Calculated properties

[HSE06+D3(BJ)] CdHg2S2Se (C2), neutral Cu interstitial (Cu_i), 24 atoms/cell: computed widest gap near the Fermi level = 0.984 eV, computed gap between filled and empty levels = 0.000 eV
[HISS] NiIn6Bi2 (P-62m) (remark: doubtful): density of states within about 0.2 eV of the Fermi level = 0.329 states/eV per atom
[HSEsol] BaRh2Zn (R-3m), (11-20) surface, 8.8 Å film: density of states within about 0.2 eV of the Fermi level = 0.380 states/eV per atom
[BEEF-vdW] ScZrRuCo (F-43m), (110) surface, 8.9 Å film (remark: doubtful: it includes the strain energy of another functional's geometry): surface energy = 1.97 J/m²
[DFT-PBEsol] AlAu2InPd2Ti2 (P-4m2), neutral Al on the Pd site (Al_Pd), 32 atoms/cell: density of states within about 0.4 eV of the Fermi level = 0.594 states/eV per atom
[DFT-PBEsol] γ-LiFeO2 (I41/amd), (001) surface, 6.1 Å film: surface energy = 0.72 J/m²
[PET-OMat-S (machine-learned potential)] O7Si2SnZn (C2/c), neutral Zn on the Sn site (Zn_Sn), supercell size: 44 atoms, reference: pure elements: formation energy = 4.32 eV
[DFT-r2SCAN] AcBiCs2Te4 (P2/m): bulk modulus = 25 GPa
[DFT-r2SCAN] Ge6SiSn (I-4), As substituting for Ge (As_Ge) (site 2 of 3), substitution level 1/24 (remark: doubtful): substitution energy = 0.41 eV
[DFT-r2SCAN] MoZr5 (1 1 0) (P4/mmm), 4.7 Å slab: mean distance to the nearest neighbour = 2.800 Å, distance between the film's outermost nuclei = 2.273 Å, shortest distance between two atoms = 2.669 Å
[DFT-r2SCAN] Cs2F6RuTl (1 1 0) (Fm-3m), 9.8 Å slab: electron affinity = 3.69 eV
[DFT-r2SCAN] Ag3Se8SnY3 (R-3m), Pt substituting for Ag (Pt_Ag), substitution level 1/6: substitution energy = 1.07 eV